Calculated properties

Ti3AlC2 on ZnO(10-10) by DFT (r2SCAN) → interface energy -2.96 J/m²
Mo/GaAs(110) Schottky junction by DFT (r2SCAN) → interface energy 1.29 J/m²
Hf$_{3}$Ge$_{2}$/β-Ga$_{2}$O$_{3}$(001) Schottky junction by DFT (r2SCAN) → interface energy -2.22 J/m²
ErAs/BP(110) Schottky junction by DFT (r2SCAN) → interface energy 1.96 J/m²
ZrMo$_{2}$/AlN(0001) Schottky junction by DFT (r2SCAN) → interface energy 1.65 J/m²
Ru2P on InAlP2(110) by DFT (r2SCAN) → interface energy 0.61 J/m²
Y$_{5}$Si$_{3}$/Si(111) Schottky junction, with C segregated at the interface by DFT (r2SCAN) → interface energy 0.33 J/m²
ZrRu on 4H-SiC(000-1) by DFT (r2SCAN) → interface energy 2.17 J/m²
ScIn3 on GaN(0001) by DFT (r2SCAN) → interface energy 0.74 J/m²
TiB$_{2}$/GaN(000-1) Schottky junction by DFT (r2SCAN) → interface energy 1.96 J/m²
AuSb$_{2}$/6H-SiC(0001) Schottky junction by DFT (r2SCAN) → interface energy 1.76 J/m²
Ta$_{2}$Ni/diamond(001) Schottky junction by DFT (r2SCAN) → interface energy 3.41 J/m²
ZrGe/InAlP$_{2}$(001) Schottky junction by DFT (r2SCAN) → interface energy 0.36 J/m²
Ti$_{2}$AlC/AlN(000-1) Schottky junction by DFT (r2SCAN) → interface energy -0.11 J/m²
Os/c-BN(110) Schottky junction by DFT (r2SCAN) → interface energy 4.94 J/m²
ScAs on diamond(111) by DFT (r2SCAN) → interface energy 3.27 J/m²